Calculated properties

[DFT (r2SCAN)] FeTa5(110) slab in P4/mmm, tetragonal, 9.0 Å thin film: WF = 4.70 eV